First-principles data

Compound & Symmetry & System & Functional & ¹⁴N isotropic hyperfine coupling constant [MHz] & ¹⁴N anisotropic hyperfine constant b (A∥ = a + 2b) [MHz] & ¹⁴N nuclear quadrupole coupling constant [MHz] & ∫(ρ↑ − ρ↓) dV over the atom's Voronoi cell [electrons] \\
\hline
wurtzite AlN & P63mc, no. 186 & complex of a H interstitial and a Ti substitutional on Al, charge -1, spin 1/2, about Cs symmetry, nucleus: N with 3 Al at 1.85 to 1.87 Å and 1 Ti at 2.09 Å, 2.09 Å from the atom with the most spin & DD-PBE0 on HSE06 geometries & -2.62 & 1.02 & 0.62 & 0.020 \\